Zn4Si2O7(OH)2·H2O (space group Imm2) / r²SCAN / elastic constant (C11): 116 GPa / elastic constant (C12): 87.0 GPa / elastic constant (C13): 56.6 GPa / elastic constant (C22): 150 GPa / elastic constant (C23): 57.7 GPa / elastic constant (C33): 119 GPa
RbGa3(SeO3)2F6 (space group P63mc) / r²SCAN / elastic constant (C11): 124 GPa / elastic constant (C12): 33.6 GPa / elastic constant (C13): 14.5 GPa / elastic constant (C33): 41.4 GPa / elastic constant (C44): 14.0 GPa
MgAl2Te2Se2 (space group C2) / r2SCAN+rVV10 and r2SCAN / elastic constant (C11): 73.2 GPa / elastic constant (C12): 31.3 GPa / elastic constant (C13): 14.3 GPa / elastic constant (C22): 47.9 GPa / elastic constant (C23): 29.9 GPa / elastic constant (C33): 56.4 GPa
Te2SO7 (space group Pmn21) / r2SCAN+rVV10 and r2SCAN / elastic constant (C44): 27.5 GPa / elastic constant (C55): 21.5 GPa / elastic constant (C66): 29.4 GPa